First-principles data

Formula, Space group, Functional, Net magnetic moment [μB per atom]
EuCrO2, P4/mmm, HSE06, 0.00
Br₆Na₃W, R3̄, r2SCAN+rVV10, 0.00